{"compound": "NbHfCN", "space_group": "P3m1", "method": "r²SCAN", "volume [Å³/atom]": 11.8}
{"compound": "Zr₃Si₃C₄Ge₂", "space_group": "P3m1", "method": "rev-vdW-DF2", "formation energy [eV/atom]": 0.02}
{"compound": "Sn₂SeCTe₅", "space_group": "P3m1", "system": "under 2 GPa", "method": "rev-vdW-DF2", "remark": "doubtful: the result may have an error that comes from the set-up or the analysis", "mean distance from the Sn site to its first shell of neighbours [Å]": 3.029}
{"compound": "MnP2FeO6", "space_group": "R3", "system": "-1% biaxial strain in the (0001) plane", "method": "MACE-MPA-0 (machine-learned potential)", "remark": "doubtful: it relaxed to a cell whose proportions differ from the given one's by over 8%", "energy relative to the unstrained cell [meV/atom]": 0.848, "mean in-plane stress, positive in tension [GPa]": -0.657}
{"compound": "Sn₃SSe₅", "space_group": "P3m1", "method": "SevenNet-0+D3(BJ) (machine-learned potential)", "shear modulus (Hill average) [GPa]": 14.10, "Young's modulus (Hill average) [GPa]": 37.88, "elastic constant C11 [GPa]": 87.85, "elastic constant C12 [GPa]": 38.80, "elastic constant C13 [GPa]": 24.09, "elastic constant C33 [GPa]": 42.85}
{"compound": "ordered Ba₀.₅Sr₀.₅TiO₃", "space_group": "Amm2", "system": "uniaxially strained by -1.5% along [001]", "method": "GGA-PBEsol", "lattice constant a [Å]": 7.893, "lattice constant b [Å]": 5.597, "lattice constant c [Å]": 5.522, "density [g/cm³]": 5.672, "mean distance to the nearest neighbour [Å]": 2.078, "shortest distance from O to its first shell of neighbours [Å]": 1.902}
{"compound": "ordered Hf₀.₆Zr₀.₄N", "space_group": "I4/mmm", "method": "MACE-MPA-0 (machine-learned potential)", "elastic constant C44 [GPa]": 103.4, "Poisson's ratio (Hill average)": 0.295, "longitudinal speed of sound in a polycrystal [km/s]": 6.299, "transverse speed of sound in a polycrystal [km/s]": 3.396, "elastic Debye temperature [K]": 494.4}
{"compound": "ordered NaBr₀.₂₅Cl₀.₇₅", "space_group": "Pm3̄m", "system": "+1.5% (001) biaxial strain", "method": "GGA-PBEsol", "volume [Å³/atom]": 23.5}
{"compound": "HfSnO4", "space_group": "I41/a", "method": "HSE06@PBE", "calculated band gap [eV]": 4.85}
{"compound": "Al₆Sb₅As", "space_group": "Pm", "method": "GGA-PBEsol", "density [g/cm³]": 4.150, "mean distance to the nearest neighbour [Å]": 2.600, "lattice constant a [Å]": 7.452, "lattice constant b [Å]": 4.309, "lattice constant c [Å]": 10.54, "β of the conventional cell [°]": 90.06}
{"compound": "MgSnO₂", "space_group": "P4mm", "system": "under 2 GPa", "method": "PET-OMAD-S+D3(BJ) (machine-learned potential)", "volume [Å³/atom]": 14.9}
{"compound": "GeSiN2O", "space_group": "Cc", "system": "-1.5% biaxial strain in the (010) plane", "method": "DFT-LDA", "calculated smallest direct gap [eV]": 4.268}
{"compound": "ZrI4", "space_group": "P-43m", "system": "+1% biaxial strain in the (001) plane", "method": "rev-vdW-DF2", "energy relative to the unstrained cell [meV/atom]": 0.332, "mean in-plane stress, positive in tension [GPa]": 0.118}
{"compound": "Pb₄GdMg₉", "space_group": "I4/mcm", "method": "PBE+U", "magnetic moment [μB/atom]": 0.56}
{"compound": "Zn₂AsI", "space_group": "R3m", "method": "PBE+D3(BJ)", "formation energy [eV/atom]": -0.31}
{"compound": "zinc-blende gallium nitride", "space_group": "F4̄3m", "method": "PBE0@PBE", "calculated smallest direct gap [eV]": 3.658, "experimental value": "band gap = 3.27 eV (sphalerite)"}